Computed values

At the DFT-r2SCAN level, the point defect Fe_Al in AlNiRh₂ (P4/mmm) (1 in 8) (remark: doubtful: it includes the strain energy of another functional's geometry) shows a substitution energy of 1.98 eV.